Calculated properties

We ran r2SCAN meta-GGA on Mn at the (10-11)[1-210] symmetric tilt grain boundary in hcp Ru (1.52 solute atoms per nm²) (remark: this method missed its lab check) and found that its strongest-binding-site segregation energy, relative to the most stable site in bulk Ru (negative if bound) is -0.24 eV.